DFT results

compound & symmetry & theory & crystal density [g cm⁻³] & decomposition energy (negative if stable) [meV per atom] & cohesive energy (E_coh) [eV/atom] \\
\hline
SSeW & P-3m1 & r2SCAN+rVV10 & 8.43 & 11 & 5.48 \\